First-principles data

| compound | space group | system | method | result |
|---|---|---|---|---|
| PbN₃Cl | P2₁/m, no. 11 | - | HSE | computed lowest direct band-gap energy E$_{dir}$ 3.867 eV; median optical transition energy 6.764 eV |
| CdPb4Se5 | I4/mmm | - | HSEsol | computed lowest direct band-gap energy E$_{dir}$ 1.004 eV; reciprocal of the direction-averaged inverse hole effective mass 0.220 m_0 |
| HfZrTi$_2$Se$_8$ | - | free-standing 2D crystal | HSE | computed lowest direct band-gap energy E$_{dir}$ 0.617 eV |
| Mg$_4$S$_2$SeTe | P3m1, No. 156 | +2% equibiaxial strain in (0001) | GW (G0W0@PBE) | computed lowest direct band-gap energy E$_{dir}$ 2.930 eV |